{"compound": "β-quartz GeO₂", "method": "WC", "electron effective mass m* [mₑ]": 0.38}
{"compound": "MoAsF", "space_group": "R3m", "system": "+1.5% uniaxial deformation along [11̄00]", "method": "DFT (r2SCAN)", "remark": "doubtful", "electron effective mass m* [mₑ]": 0.92}
{"compound": "Al₂GaScN₄", "space_group": "Pm", "method": "revTPSS", "electron effective mass m* [mₑ]": 0.27}
{"compound": "In2Ga2SeTe3", "space_group": "Fmm2", "method": "DFT (r2SCAN)", "electron effective mass m* [mₑ]": 0.20}
{"compound": "Al₂LuLaO₆", "space_group": "R32", "method": "DFT-PBE", "electron effective mass m* [mₑ]": 1.69}
{"compound": "HfSiC₂", "space_group": "P3m1", "system": "+2% uniaxial deformation along [0001]", "method": "AM05", "electron effective mass m* [mₑ]": 0.37}
{"compound": "Pb₂RbCsBr₆", "space_group": "P4/mmm", "method": "PBE+D3(BJ)", "electron effective mass m* [mₑ]": 0.20}
{"compound": "GaB₄N₅", "space_group": "R3m", "system": "biaxial ε∥ = -1%, (101̄0) plane", "method": "r²SCAN+rVV10", "electron effective mass m* [mₑ]": 0.47}
{"compound": "BaK2S2", "space_group": "P-3m1", "system": "+1% uniaxial strain along [11-20]", "method": "WC", "electron effective mass m* [mₑ]": 0.32}
{"compound": "Sn₃Ge₅Se₇Te", "space_group": "Pm", "method": "rev-vdW-DF2", "electron effective mass m* [mₑ]": 0.23}
{"compound": "In₅PAs₄", "space_group": "I4̄", "method": "r²SCAN+D3(BJ)-ATM", "electron effective mass m* [mₑ]": 0.02}
{"compound": "PbHfSr₂O₆", "space_group": "Fm3̄m", "method": "DFT (r2SCAN)", "remark": "doubtful", "electron effective mass m* [mₑ]": 0.35}
{"compound": "Pd₃Rb₂Te₄", "space_group": "Fddd", "method": "DFT-PBE", "electron effective mass m* [mₑ]": 0.57}
{"compound": "Bi₅SbS₉", "system": "two-dimensional (2D) nanosheet", "method": "optB88-vdW", "electron effective mass m* [mₑ]": 0.16}
{"compound": "TaScSr₂O₆", "space_group": "P4/mmm", "method": "DFT-PBEsol", "remark": "doubtful", "electron effective mass m* [mₑ]": 0.43}
{"compound": "paraelectric NbLiO₃", "space_group": "R3̄c", "system": "at 10 GPa", "method": "DFT-PBEsol", "electron effective mass m* [mₑ]": 0.60}